First-principles data

Task: estimate the r2SCAN+rVV10 result for the band of the Hf-O stretch of O bonded to Hf and Si (mixed with the symmetric Si-Cl stretch of Cl bonded to Si; skeletal bend at Si bonded to three Cl and O; one mode per cell) at the reacting site after the step Hf-O-H* + SiCl4 → Hf-O-SiCl3* + HCl (earlier: HfCl4 binds at O-H and loses Cl as HCl, then H2O replaces the grafted group's Cl with OH, releasing HCl (three times)) on α-cristobalite SiO2(101) with 4.9 single silanols per nm² (1.6 nm² cell) (remark: not checked against measurements; the product may have lower forms).
Answer: infrared intensity (per cell, field normal to the surface) 0.5 km/mol

Q: What does harmonic transition-state theory on r2SCAN+rVV10//rev-vdW-DF2 give for splitting of CH3CH* into CH3* + CH* on the mixed hafnium/nitrogen-terminated HfN(100) surface (remark: the same calculation in rev-vdW-DF2 missed its lab check on barriers)?
A: The log10 of the forward rate constant in s⁻¹ (200 °C) is -7.9, the log10 of the forward rate constant in s⁻¹ (300 °C) is -4.3, the log10 of the forward rate constant in s⁻¹ (400 °C) is -1.7 and the log10 of the backward rate constant in s⁻¹ (300 °C, per site at unit coverages) is -4.5.

Q: What does B3LYP-D4/C-PCM with no outer waters give for aqueous [Cr(C3H4N2)2(H2O)4]³⁺ (octahedral, quartet, ligand bound by 2 ring N, protonated at ring N ×2; ligand, in any protonation state: imidazole)?
A: The O-H bond length of the most positive H is 0.974 Å, the zero-point energy is 655.3 kJ/mol and the coordination number of Cr is 6.

Q: What does r2SCAN molecular dynamics give for the recoil ejection of AlF from the surface of fluorinated α-Al2O3(0001), with 15.3 bridging F per nm² (kick along the outward normal to the group AlF as a whole with ligands that it shared with its neighbours, which has 3 Al-O, 2 Al-F and 1 F-Al bonds to the surface and whose Al lies 0.84 Å below the highest atom, 1.37 nm² cell at 0 K, one trajectory after a recoil of 7.416 eV, the departing fragment being the kicked atoms with any ligands that hung on them, less any that have broken away) (remark: may be off, as the trajectory didn't conserve energy well)?
A: The greatest force pulling the departing fragment back is 5.86 eV/Å and the rise of the departing fragment at the greatest force is 0.42 Å.

Q: What does r2SCAN + a Boltzmann size-effect model give for orthorhombic YCoSi2 (yttrium cobalt silicide) [Cmcm] (single-crystalline, (011) top surface, I ∥ [100], specularity parameter p = 0 at all surfaces) (remark: not checked against measurements; its bulk resistivity comes from a calculation that missed its lab check)?
A: The square-wire resistivity at 295 K (5 nm wide) is 40.6 μΩ cm, the square-wire resistivity at 295 K (10 nm wide) is 30.0 μΩ cm and the square-wire resistivity at 295 K (20 nm wide) is 24.7 μΩ cm.

Q: What does RPBE at r2SCAN's lattice give for Ge on C's site next to interstitial H in C [Fd-3m] (charge +1, C1 symmetry, local vibrational mode: the 2nd highest of 2)?
A: The harmonic wavenumber (96-site cell, one k-point) is 1757 cm-1.

Task: estimate the PBEsol ΔSCF on r2SCAN+rVV10 geometries result for a C atom (in C4H11N; bonded to 3 C and N) of reacted tBuNH2 (bonded to the surface, from which Cl came loose) on Si(100)-(2×1), with one Cl on each dimer atom (coverage 0.85 per nm²) (remark: not checked against measurements; other products may be lower).
Answer: core-level C 1s binding-energy shift (relative to C bonded to N and 3 C in gaseous tBuNH2) 0.45 eV

Q: What does HSE06 on r2SCAN geometries give for an O atom (bonded to 1 In and 2 Ga; to 2 In and 2 Ga without the defect; 2.97 Å from the defect) at an O vacancy (charge +2; the missing O was bonded to 1 In and 3 Ga; nearest metals Ga at 2.2 Å, Ga at 2.3 Å, Ga at 2.3 Å, In at 2.7 Å and Ga at 3.0 Å) in a-In-Ga-O (cation ratio In:Ga = 1:1) (remark: such values missed their lab check; a learned potential made the glass)?
A: The quadrupole coupling C_Q of ¹⁷O is 4.88 MHz.

Q: What does hybrid DFT (HSE06) give for tetragonal (P42/nmc) Hf0.5Zr0.5O2 with Mg on 6.25% of the cation sites and W on 6.25% of the cation sites (stress-free, one quasi-random Hf14Zr14Mg2W2O64 cell) (remark: not checked against measurements; the tetragonal cell is distorted, and is tetragonal only on average)?
A: The shortest edge of the pseudocubic cell is 5.060 Å, the middle edge of the pseudocubic cell is 5.066 Å and the longest edge of the pseudocubic cell is 5.265 Å.

Task: estimate the rev-vdW-DF2 result for the reaction CoCp(CO)2(g) + 2 SiH4(g) → CoSi2(s) + CH3CCH(g) + C2H2(g) + 2 CO(g) + 7/2 H2(g) (remark: this method missed its lab check, putting depositions too far uphill).
Answer: electronic reaction energy 3.30 eV, reaction free energy with each gas at 1 bar (200 °C) 0.10 eV, reaction free energy with each gas at 1 bar (300 °C) -0.51 eV and reaction free energy with each gas at 1 bar (400 °C) -1.12 eV

Task: estimate the RPBE on rescaled r2SCAN geometries result for the substitutional Co-Co pair on Cu sites in cubic Cu [Fm-3m] (108 sites, pair separation 3.58 Å, site-to-site distance 3.57 Å, 4 host atoms adjacent to both, ferromagnetic (parallel) spins) (remark: the same calculation in r2SCAN missed its lab check on indium's pairs in Cu and Ag).
Answer: binding energy (positive if they attract) 0.025 eV

Task: estimate the hybrid DFT (HSE06) result for a complex of substitutional C on the Si site and substitutional Al on the Si site (CSi–AlSi) in β-N4Si3 (μ_tot(q = -1) = 0 μB, μ_tot(q = -2) = 1 μB) (remark: the pair isn't bound at some charges).
Answer: mass-weighted displacement ΔQ between the charge states (-1/-2) 3.47 amu^½ Å and largest displacement of an atom between the charge states (-1/-2) 0.51 Å

Q: What does r2SCAN+rVV10 give for Mg-Zr co-doped h-BN-like AlN (8.33% Mg, 8.33% Zr of cation sites), constrained to be planar (on a wurtzite-phase (0001) template at -2% epitaxial strain, single quasirandom Al40Mg4Zr4N48 supercell)?
A: The mean Bader charge of Al is 2.52 e, the mean Bader charge of Mg is 1.69 e, the mean Bader charge of Zr is 2.29 e and the mean Bader charge of N is -2.43 e.

Q: What does LC-ωPBE-D3(BJ)/SMD//B3LYP-D4 with no outer waters give for the aqueous conversion of C4H5O5⁻ (singlet, protonated at alcohol O and carboxyl O) to C4H5O5⁻ (singlet, closed by a hydrogen bond from an acidic OH to another of its oxygens, protonated at alcohol O and carboxyl O) (ligand, in any protonation state: L-malate) (remark: not checked against measurements)?
A: The standard Gibbs energy change at 25 °C is -16.8 kJ/mol.

Task: estimate the r2SCAN ΔSCF on r2SCAN+rVV10 geometries result for a C atom (bonded to 2 F, and to N and Al of the surface) of intact adsorbed CF2 on bare (10-10) face of AlN (coverage = 1.08/nm2) (remark: not checked against measurements; at best metastable, as a reacted form is lower).
Answer: core-level C 1s binding-energy shift (relative to C bonded to 2 F in gaseous CF2) -5.05 eV, initial-state part of the C 1s shift (relative to C bonded to 2 F in gaseous CF2) -1.59 eV and final-state (screening) part of the C 1s shift (relative to C bonded to 2 F in gaseous CF2) -3.46 eV

Task: estimate the RPBE//rev-vdW-DF2 result for Ni(N,N,N',N'-tetramethylethylenediamine)Cl2* + Al(CH3)2Cl* → Ni(N,N,N',N'-tetramethylethylenediamine)Cl* + Al(CH3)2Cl2* on Al-terminated NiAl(100) (tmeda: tetramethylethylenediamine) (remark: the barrier may be far too high, as the path may not begin at the reactant's lowest pose).
Answer: activation barrier from the separately adsorbed reactants 1.30 eV

Task: estimate the PBEsol at r2SCAN's lattice result for a complex of interstitial N and substitutional Sn on the Ga site (N(i)–Sn(Ga)) in GaN (gallium nitride) (charge 0, C1 but nearly Cs symmetry, local vibrational mode: the 2nd highest of 4).
Answer: harmonic wavenumber 767 cm-1

Q: What does hybrid DFT (HSE06) give for a complex of substitutional N on the O site and substitutional Ca on the Y site (NO–CaY) in cubic O3Y2 (charge -1, spin 1/2, on the Y site with 6 O at a mean 2.28 Å, about C1 symmetry, nucleus: Y with 5 O at 2.25 to 2.37 Å and 1 N at 2.30 Å, 2.3 Å from the atom with the most spin) (remark: the isotropic part lacks core polarization)?
A: The principal ⁸⁹Y hyperfine value (smallest in size) is 6.93 MHz, the principal ⁸⁹Y hyperfine value (middle in size) is 8.09 MHz and the principal ⁸⁹Y hyperfine value (largest in size) is 8.35 MHz.

Task: estimate the r2SCAN-D4//rev-vdW-DF2 result for solid Y(C9H15O2)3(bipy) (C9H15O2 has SMILES CC(C)C(=O)C=C([O-])C(C)C) (molecular crystal, SG P-1, 4 f.u./primitive cell, hypothetical packing modeled on the Er analog) (remark: the same calculation in rev-vdW-DF2 missed its lab check on differences between like compounds).
Answer: static sublimation energy (no vibrations) 172.2 kJ/mol, sublimation enthalpy at 298 K (estimated as the static energy minus 2RT) 167.3 kJ/mol and D4 dispersion part of the static sublimation energy 123.6 kJ/mol

Task: estimate the hybrid DFT (HSE06) result for a complex of a missing As atom and substitutional O on the As site (VAs–OAs) in GaAs (gallium arsenide) (N↑ − N↓ equivalent to 1 μB at q = -1 and 0 μB at q = -2, higher-lying local minimum at q = -1) (remark: one charge is never the lowest (negative U); the same atoms are lower as another defect).
Answer: mass-weighted displacement ΔQ between the charge states (-1/-2) 8.33 amu^½ Å and largest displacement of an atom between the charge states (-1/-2) 0.71 Å

Q: What does r2SCAN on HSE06 geometries give for a complex of a missing O atom and substitutional Cu on the Zn site (VO–CuZn) in ZnO (zinc oxide) (charge 0, spin 1/2, about Cs symmetry, nucleus: O with 1 Cu at 1.91 Å and 3 Zn at 2.00 Å, 1.91 Å from the atom with the most spin) (remark: this charge is never the stable one; in a test radical the isotropic part was over 25% off the all-electron value)?
A: The isotropic ¹⁷O hyperfine coupling a is -52.8 MHz and the axial ¹⁷O hyperfine coupling b (A∥ = a + 2b) is -25.5 MHz.

Q: What does rev-vdW-DF2 give for HCHO* dissociation to CH2* + O* at the (100) surface of rhodium (remark: not checked against measurements)?
A: The reaction energy (each species adsorbed separately) is -0.02 eV.

Q: What does BEEF-vdW on rescaled rev-vdW-DF2 geometries give for atomic B on the Si/Ti-terminated TiSi(210) surface (axes b < c < a, 1.0 B atoms/nm², most stable site) (remark: the same calculation in rev-vdW-DF2 missed its lab check on pure metals)?
A: The adsorption energy (B taken from gaseous BH3 minus 3/2 H2, negative if exothermic) is 0.70 eV.

Task: estimate the r2SCAN+rVV10//rev-vdW-DF2 result for the formation of AlCl2* and CH3CH(CH2)CH3* from Al(CH3CH(CH2)CH3)Cl2* on the Ni2Al3(10-11) surface terminated by aluminum (remark: the same calculation in rev-vdW-DF2 missed its lab check).
Answer: activation barrier from the adsorbed reactant 1.00 eV and energy of the transition state relative to the gas-phase reactant -1.60 eV